Calculated properties

Calculations on C/Nb(100) (single adatom) with r2SCAN+rVV10 yield a nearest-neighbour distance to Nb at the saddle point for the most facile hop of 2.04 Å, an adatom height at the transition state of the easiest hop, relative to the clean surface's outermost atom of 0.38 Å, a Bader charge at the saddle point for the most favorable hop of -1.55 e and an adatom local spin magnetic moment, magnitude, by Hirshfeld analysis at the saddle of the minimum-barrier hop of 0.01 μB.